Calculations on [Hf(C<sub>6</sub>H<sub>4</sub>O<sub>2</sub>)<sub>2</sub>(OH)<sub>2</sub>]²⁻(aq) (distorted octahedral, singlet, ligand bound by 4 phenolic O; ligand, in any protonation state: catecholate) with ωB97M-V/SMD//B3LYP-D4 with no outer waters yield an intrinsic atomic orbital charge on Hf of 1.67 e, a mean intrinsic atomic orbital charge per catecholate ligand of -1.30 e, a mean intrinsic atomic orbital charge per hydroxide ligand of -0.54 e and an intrinsic atomic orbital charge on the most positive H of 0.386 e.